First-principles data

SiGe (P-3m1) | MACE-MPA-0 (machine-learned potential) | energy of formation: 0.00 eV per atom
α-alane (AlH3), at p = 4.5 GPa | PBE (remark: without LO-TO splitting) | top optical phonon: 2006 cm⁻¹
NaBiS2 (I4_1/amd) | r2SCAN (remark: doubtful: it includes the strain energy of another functional's geometry) | energy of formation: -0.87 eV per atom
NbOTe (Pmn2_1), at p = 10 GPa | PBEsol | lattice constant a: 3.471 Å | lattice constant b: 5.173 Å | lattice constant c: 5.474 Å | density: 7.990 g/cm³ | mean distance to the nearest neighbour: 2.250 Å | shortest distance from O to its first shell of neighbours: 2.009 Å
IrAgCdSn (P2_1) | revPBE | calculated band gap: 0.00 eV
LuScO2Br2 (P4mm) | SevenNet-l3i5+D3(BJ) (machine-learned potential) | lowest optical phonon at the zone centre (negative if imaginary): 44.19 cm⁻¹
In6P5As (C222), -1.2% biaxial strain in the (001) plane | PBEsol | calculated smallest direct gap: 0.409 eV
gamma-In2S3 (P-3m1), +1% biaxial strain in the (0001) plane | PBE+D3(BJ) (remark: doubtful) | mean electronic relative permittivity: 8.053 | long-wavelength refractive index (mean over directions): 2.838 [experiment: In2S3 (β, I41/amd): electronic permittivity = 6.5 (300 K, n-type); In2S3 (γ, P-3m1): refractive index = 2.84 (300 K, Sb-doped)]